First-principles data

bare TiN(100) surface, reaction Co(CO)3(NO) → O* + C3CoNO3* at a full inhibitor layer of aniline (bound by aniline → C6H6N* + ½ H2; 4.5 per nm²), less one molecule per cell,, in-plane cell area 1.78 nm² | optB88-vdW//r²SCAN+rVV10 (remark: not checked against measurements) | reaction energy from the separated reactants to the adsorbed products: -1.67 eV
pristine W(110), reaction [C4H7O]* + Mo(cht)(CO)3 → [C4H7O]Mo(cht)(CO)2* + CO (Mo(cht)(CO)3 = tricarbonyl(cycloheptatriene)molybdenum) at a full inhibitor layer of butanal (bound by butanal → C4H7O* + ½ H2; 4.0 per nm²), less one molecule per cell,, in-plane cell area 1.48 nm² | r²SCAN+rVV10 (remark: not checked against measurements; a spectator ligand has slipped on or left its metal) | reaction energy from the separated reactants to the adsorbed products: -1.45 eV
hydroxylated monoclinic HfO2(-111) surface with 2.3 terminal and 2.3 bridging OH groups per nm², reaction MoCl5 → MoCl4* + Cl*, in-plane cell area 1.31 nm² | ωB97M-V//r²SCAN+rVV10 (remark: not checked against measurements; other bonds change too) | reaction energy from the separated reactants to the adsorbed products: -4.13 eV
bare Cu(110), reaction C5H14NSi* → CH2* + C4H12NSi* at a full inhibitor layer of (dimethylamino)trimethylsilane (bound by SiMe3(NMe2) → SiC5H14N* + ½ H2; 1.9 per nm²), 1.08 nm² cell | rev-vdW-DF2//r²SCAN+rVV10 (remark: r2SCAN+rVV10 missed its lab check on layers' densities and losses; the products may lie far above their lowest places) | ΔE_rxn to the adsorbed products: 1.17 eV
amorphous SiO2 film surface with an areal OH density of 4.1/nm², reaction [C2H3O2]* + CoCp(CO)2 → [C2H3O2]Co(C5H5)(CO)* + CO (CoCp(CO)2 = dicarbonyl(cyclopentadienyl)cobalt) at a full inhibitor layer of acetic acid (bound by AcOH + OH* → C2H3O2* + H2O; 3.4 per nm²), in-plane cell area 1.45 nm² | r²SCAN+rVV10 (remark: not checked against measurements; one patch of a glass that a learned potential made; the slab has a lower form) | reaction energy from the separated reactants to the adsorbed products: 1.22 eV | reaction energy from the separated reactants to the separated products: 1.58 eV
hydroxylated m-ZrO2(-111), bridging OH coverage 4.5 nm⁻², reaction [C2H5O]* + Ru(tmm)(CO)3 → [C2H5O]Ru(tmm)(CO)2* + CO (Ru(tmm)(CO)3 = tricarbonyl(trimethylenemethane)ruthenium) at a full inhibitor layer of ethanol (bound by EtOH + OH* → C2H5O* + H2O; 4.5 per nm²), less one molecule per cell,, in-plane cell area 1.33 nm² | rev-vdW-DF2//r²SCAN+rVV10 (remark: not checked against measurements) | reaction energy from the separated reactants to the adsorbed products: 1.03 eV | reaction energy from the separated reactants to the separated products: 1.08 eV
amorphous WO3 with an OH density of 4.1 nm⁻², as a model of native W oxide, reaction O-[C6H11]* + Hf(NMe2)4 → O-Hf(NMe2)3* + [C6H11]NMe2 (Hf(NMe2)4 = tetrakis(dimethylamido)hafnium) at a full inhibitor layer of 3-hexyne (bound by hexyne + H* → C6H11*; 2.7 per nm²), less one molecule per cell,, in-plane cell area 1.46 nm² | rev-vdW-DF2//r²SCAN+rVV10 (remark: not checked against measurements; its electronic state is in doubt; one patch of a glass that a learned potential made) | reaction energy from the separated reactants to the adsorbed products: -1.92 eV
β-Si3N4(0001) with 6.0 OH and 6.0 NH per nm², carrying the product of O-H* + RuCpEt(CO)2 → O-Ru(C5H5)(CO)2* + C2H6, reaction Ru(C5H5)(CO)2* + H2 → RuH(C5H5)(CO)2* + H* (with that H on an atom that held the fragment), in-plane cell area 1.50 nm² | r²SCAN+rVV10 (remark: not checked against measurements; a product has no bond to the surface, and might desorb; other bonds change too; the slab has a lower form) | reaction energy from the separated reactants to the adsorbed products, with the surface annealed: -0.75 eV
clean C54-TiSi2(001) surface, reaction C4H9S* + H2O → BuSH + OH* at a full inhibitor layer of butanethiol (bound by BuSH → C4H9S* + H*; 5.1 per nm²), in-plane cell area 1.57 nm² | rev-vdW-DF2//r²SCAN+rVV10 (remark: r2SCAN+rVV10 missed its lab check on layers' densities and losses; the slab has a lower form) | reaction energy from the separated reactants to the adsorbed products: -0.04 eV | reaction energy from the separated reactants to the separated products: 0.75 eV | energy of the separated products relative to the separated reactants, with surface annealing: 0.77 eV | ΔE_des (gaseous product): 0.79 eV
pristine Co(0001), reaction Ru(chd)(CO)3 → C9H7O3Ru* + H* (by C-H scission; Ru(chd)(CO)3 = tricarbonyl(1,3-cyclohexadiene)ruthenium), in-plane cell area 0.84 nm² | optB88-vdW//r²SCAN+rVV10 (remark: not checked against measurements) | reaction energy from the separated reactants to the adsorbed products: -2.24 eV
bare Ru(0001), reaction Rh(acac)3 → C15H20O6Rh* + H* (by C-H scission; Rh(acac)3 = tris(acetylacetonato)rhodium) at a full inhibitor layer of (dimethylamino)trimethylsilane (bound by SiMe3(NMe2) → SiC5H14N* + ½ H2; 1.9 per nm²), less one molecule per cell,, 1.57 nm² cell | rev-vdW-DF2//r²SCAN+rVV10 (remark: not checked against measurements) | reaction energy from the separated reactants to the adsorbed products: -1.79 eV